Calculated properties

compound  symmetry  system  theory  remark  result
the reaction Ru(C2H5)Cp(CO)2* → Ru(C2H5)(CO)2* + (Cp)* on Ru(10-11)  -  -  harmonic transition-state theory on rev-vdW-DF2  this method missed its lab check on barriers; DFT didn't follow the whole path  log10(k$_1$/s⁻¹), forward step, T = 200 °C 10.7; log10(k$_1$/s⁻¹), forward step, T = 300 °C 11.2; log10(k$_1$/s⁻¹), forward step, T = 400 °C 11.4; log10 of the backward rate constant in site⁻¹ s⁻¹ at 300 °C and unit coverages -3.3; log10 of the reaction probability per incident gas molecule at 300 °C 0.0
OH-terminated m-HfO$_2$(-111) (terminal OH: 2.3 nm⁻², bridging OH: 2.3 nm⁻²)  -  C atom (in C4H12N2Sn; bonded to 3 H and N; one of 4 alike) of the adsorbed product of the step O-H* + O-Sn(NMe2)3* → (O)2Sn(NMe2)2* + HNMe2 (earlier: Sn(NMe2)4 binds at O-H and loses NMe2 as HNMe2), coverage 0.76 per nm²  r2SCAN ΔSCF on r2SCAN+rVV10 geometries  not checked against measurements; the product may have lower forms  C 1s BE shift vs. C bonded to 3 H and N in Sn(NMe2)4(g) -0.40 eV; ΔBE_initial(C 1s) vs. C bonded to 3 H and N in Sn(NMe2)4(g) 0.76 eV; ΔE$_{FS}$, final-state part of the C 1s CLS referenced to C bound to 3 H and N in gaseous Sn(N(CH3)2)4 -1.16 eV
Re_6/RuAl(110) (clean surface)  -  unreacted with the surface  RPBE  the same calculation in r2SCAN+rVV10 missed its lab check  energy change on going from the flat-lying to the heaped or upright form 0.29 eV
Al3Ti  I4/mmm  free-standing 1.58 nm diameter [100] nanowire, D022 structure, 48 atoms per repeat, as Al36Ti12  RPBE on rescaled r2SCAN geometries  functionals differ widely on its moments  N(E$_F$) 0.629 states/(eV atom)
aqueous conversion of [Ru(NH3)3(H2O)4]⁴⁺ (capped trigonal prismatic, singlet) to [Ru(NH3)3(H2O)3]⁴⁺ (octahedral, triplet)  -  balanced by liquid water  PBE0-D3(BJ)/SMD//B3LYP-D4 with no outer waters  not checked against measurements  change in standard Gibbs free energy at 25 °C -42.5 kJ mol⁻¹
Ge(111), with one H on each top Ge atom  -  band of the antisymmetric deformation of CH3 bonded to N (mixed with the umbrella of CH3 bonded to N; 12 modes per cell) at the reacting site after the step Ge-H* + Hf(NMe2)4 → Ge-Hf(NMe2)3* + HNMe2, 1.2 nm² cell  r2SCAN+rVV10  the product may have lower forms  lowest harmonic frequency in the band 1438 cm-1; ν̃_harm of the band's highest-wavenumber component 1510 cm-1
adsorbate-free Ta(110) surface  -  ordered monolayer of the carboxylic acid C7HF5O2 (R-COOH → RCOO* + ½ H2, R = pentafluorophenyl), 3.72 molecules per nm², 2 per cell  rev-vdW-DF2  this kind of calculation missed its lab check; such changes were mostly too negative; a carboxylate has bent over, and binds through its carbon too  Φ$_{coated}$ − Φ$_{uncoated}$ 0.09 eV
bare Cu(111) slab  -  N atom (bonded to 2 C and Zr; N-C 1.45 Å, N-Zr 2.06 Å) of intact adsorbed Zr(NEtMe)4, coverage 0.67 per nm²  r2SCAN ΔSCF on r2SCAN+rVV10 geometries  not checked against measurements  core-level N 1s binding-energy shift (relative to N bonded to 2 C and Zr in gaseous Zr(NEtMe)4, after adding the adsorbate-free surface's work function) 0.05 eV; initial-state part of the N 1s shift (relative to N bonded to 2 C and Zr in gaseous Zr(NEtMe)4, after adding the adsorbate-free surface's work function) 1.98 eV; final-state (screening) part of the N 1s shift (relative to N bonded to 2 C and Zr in gaseous Zr(NEtMe)4, after adding the adsorbate-free surface's work function) -1.93 eV
single H substituting for one O in amorphous In–Hf oxide of composition In:Hf = 5:1  -  mean over sites  HSE06 (relaxed in HSE06)  a learned potential made the glass; not checked against measurements; the RPA puts such levels lower in energy; leaves out sites that trap nothing, so probably too deep for the whole film; some of its traps are shallow in r2SCAN, and may ionise in a larger cell  trap depth below E$_C$ of the (+1/-1) level, after any downhill migration hop in each charge state -0.70 eV
hexagonal ZnO (P63mc) with Re substituting for 2.78% of the Zn atoms (1.2×10²¹ cm⁻³)  -  periodic array of neutral dopants, at the undoped r2SCAN lattice, fourth-lowest competing form, site symmetry 3m  r2SCAN  not checked against measurements  relative energy with respect to the preferred configuration with site symmetry 1 0.34 eV; ⟨d$_{NN}$⟩ around Re 2.107 Å; smallest first-neighbour distance around rhenium 2.089 Å; d$_{max}$(Re–NN) 2.131 Å; Re offset from the regular lattice position 0.31 Å; spin magnetic moment per dopant atom 4.08 μ_B
the reaction Rh(EtCp)(chd)* + O* → Rh(cyclo[C(CHCH3)CHCHCHCH])(chd)* + OH* on Rh(100)  -  chd: 1,3-cyclohexadiene  harmonic transition-state theory on RPBE//rev-vdW-DF2  -  log₁₀(k$_1$/s⁻¹), forward step, per site with θ = 1 for each adsorbed reactant, T = 200 °C 5.4; log₁₀(k$_1$/s⁻¹), forward step, per site with θ = 1 for each adsorbed reactant, T = 300 °C 6.7; log₁₀(k$_1$/s⁻¹), forward step, per site with θ = 1 for each adsorbed reactant, T = 400 °C 7.6
bilayer of α-In2Se3-type In2Te3 (fourfold side down) in AbBcA CbBaC stacking  -  sites lettered from the bottom, anions in capitals  optB86b-vdW  not checked against measurements; rough, as the gap is nearly or fully closed; a layer's own planes slip at some shifts, so it may keep its form only by symmetry  potential step (top vacuum minus bottom vacuum) -1423.4 mV; interlayer C-mode frequency (rigid-layer approximation) 12.1 cm-1; out-of-plane rigid-layer mode frequency 18.8 cm-1
magnesium oxide  -  Sc-Ga pair ($\mathrm{Sc_{Mg}}$–$\mathrm{Ga_{Mg}}$), charge -1, spin 1/2, about C2v symmetry, nucleus: Sc with 6 O at 2.15 to 2.32 Å, part of the defect and with the most spin  r2SCAN on HSE06 geometries  -  spin density integrated over the atom's Voronoi cell 0.653 electrons
bixbyite indium oxide  Ia-3, #206  Si on the O site ($\mathrm{Si_{O}}$), charge +4, Si relaxed off the site, like an interstitial beside a vacancy, no free-carrier scattering, 1e20 defects/cm³  PBEsol (partly with r2SCAN force constants) + T-matrix and Boltzmann transport  the same calculation in r2SCAN missed its lab check on dopants that give free carriers; the defect's scattering is probably a little low  lattice thermal conductivity suppression (1 − κ$_L$/κ$_L$,0) at 300 K 54 %; 1/κ$_{defective}$ − 1/κ$_{pristine}$ at 300 K 91 m K/kW
gas-phase dissociative ionization e⁻ + Al(MeCp)Me2 → AlMe2⁺ + MeCp + 2 e⁻  -  -  CCSD(T)//ωB97X-D3(BJ)  not checked against measurements  0 K thermochemical threshold energy 9.56 eV
gas-phase proton-transfer reaction SiF$_3$I + HI → SiF$_2$I$_2$ + HF  -  -  ωB97M-V//ωB97X-D3(BJ)  -  enthalpy change of the reaction at 298 K 77.7 kJ mol⁻¹; reaction free energy ΔG at 100 °C and 1 bar 77.5 kJ mol⁻¹; reaction free energy ΔG at 200 °C and 1 bar 77.6 kJ mol⁻¹; reaction free energy ΔG at 300 °C and 1 bar 77.6 kJ mol⁻¹; reaction free energy ΔG at 400 °C and 1 bar 77.7 kJ mol⁻¹